Calculated properties

[DFT-PBE] Cd3In [R-3m, No. 166]: unit-cell parameter a = 3.349 Å, cell parameter along the c axis = 29.81 Å, density = 7.777 g/cm3, mean nearest-neighbour (NN) spacing = 3.118 Å, closest atom–atom distance = 3.087 Å
[DFT (r2SCAN)] cubic silver(I) oxide [Pn-3m, No. 224], (111) surface plane, 8.1 Å thick layer: ionization potential = 5.16 eV
[DFT (LDA)] LiAg3O2 [R-3m]: calculated bandgap = 0.89 eV
[PBE+D4] zinc-blende gallium bismuthide, (110) surface plane, 17.9 Å thick layer: workfunction = 4.07 eV
[BLYP] BaTi2As2O [P4/mmm], P substituting for O, 1 in 4: DOS near E_F (about ±0.4 eV) = 0.691 states/eV per atom
[PBE+D3(BJ)] ordered W0.75Mo0.25Se2 [Pm, No. 6]: average volume per atom = 20.4 Å³/atom
[DFT-PBE] molybdenum, (111) surface plane, 7.2 Å thick layer: DOS near E_F (about ±0.2 eV) = 0.946 states/eV per atom
[PET-MAD-S 1.6 (machine-learned potential)] Ta5As4 [I4/m], neutral As vacancy, 27-atom cell, As-rich: formation energy = 3.54 eV
[DFT-PBE] HfPtSi [Pnma, No. 62]: calculated HOMO-LUMO energy gap ΔE_HL = 0.000 eV
[DFT-PBE] TeSe [C2, No. 5], (100) surface plane, 22.0 Å thick layer: mean nearest-neighbour (NN) spacing = 2.580 Å, slab thickness d between the centres of the outermost atoms = 20.32 Å, closest atom–atom distance = 2.467 Å
[hybrid DFT (HSE06)] BiSb3Te4Se2, sheet: ionization potential = 5.46 eV
[DFT-PBEsol] BaSrTiSnO6 [F-43m, No. 216] (remark: doubtful: the cell and its end members may not have kept one structure): mixing enthalpy with respect to Fm-3m Ba2TiSnO6 and Fm-3m Sr2TiSnO6 = 4.983 meV atom⁻¹
[PW91] zinc(II) oxide: calculated widest band gap in the vicinity of the Fermi level = 0.814 eV, calculated HOMO-LUMO energy gap ΔE_HL = 0.814 eV [experiment: band gap 3.37 eV (wurtzite)]
[DFT-PBE] BaSrAg4As4 [I41/amd, No. 141]: DOS near E_F (about ±0.4 eV) = 0.354 states/eV per atom, mixing enthalpy with respect to I4/mmm BaAg2As2 and I4/mmm SrAg2As2 = 4.544 meV atom⁻¹
[DFT (LDA)] In8TeSeS6 [Cm], neutral Se-on-S antisite (site 4 of 4), 32-atom cell: calculated widest band gap in the vicinity of the Fermi level = 1.070 eV, calculated HOMO-LUMO energy gap ΔE_HL = 1.070 eV
[MACE-MPA-0 (machine-learned potential)] YSc4GaN6 [P2/m]: K_0 = 174 GPa